DFT results

Compound; Case; Theory; Remark; Result
P42/nmc-phase HfO₂ with 6.25% Y and 3.12% Ti cation substitution, compensated by vacancies on 1.56% of the O sites; stress-free, one quasi-random Hf29Y2TiO63 cell; r2SCAN meta-GGA; the same calculation in r2SCAN+rVV10 missed its lab check; "mean static permittivity (at fixed strain) 44.5; lowest principal static permittivity (at fixed strain) 20.4; middle principal static permittivity (at fixed strain) 52.2; highest principal static permittivity (at fixed strain) 61.0"
polar orthorhombic (Pca21) HfO2 with Nd on 18.8% of the cation sites and compensating vacancies on 4.69% of the O sites; stress-free, one quasi-random Hf26Nd6O61 cell; r2SCAN+rVV10; the polar phase is strongly distorted; "mean static permittivity (at fixed strain) 22.9; static permittivity along the long axis a (at fixed strain) 21.5; static permittivity along b (at fixed strain) 23.4; static permittivity along the polar axis c (at fixed strain) 23.6"